Simulation summary

[PBEsol] rutile MgF2 (space group P42/mnm), neutral Mg vacancy, 24-atom cell, Mg-rich (remark: doubtful): formation energy = 12.98 eV
[PBEsol] Al₂TaTi (space group No. 47), neutral Ta vacancy (V(Ta)), relative to the pure elements, supercell of 32 atoms: formation energy = 1.75 eV
[LDA] ordered Ta₀.₅Nb₀.₅PO₅ (space group No. 99), neutral antisite Ta on the P sublattice (Ta(P)), relative to the pure elements, supercell of 28 atoms (remark: doubtful: it includes the strain energy of another functional's geometry): formation energy = -1.46 eV
[r²SCAN+rVV10] CFe₂Li₂S (space group No. 99), neutral O interstitial defect (Oᵢ), relative to the pure elements, supercell of 24 atoms (remark: doubtful: it includes the strain energy of another functional's geometry): formation energy = -0.36 eV